WC gives Ru<sub>2</sub>FePd<sub>5</sub> [No. 139] (remark: not the ground state) a density of states within about 0.2 eV of the Fermi level of 1.305 states/eV per atom, a spin polarisation near the Fermi level of -4.61 % and a largest spin moment on one atom of 3.246 μB.
DFT (PBEsol) gives CaAgCuSi<sub>2</sub> [No. 119] (6 GPa) a density of states within about 0.2 eV of the Fermi level of 0.267 states/eV per atom.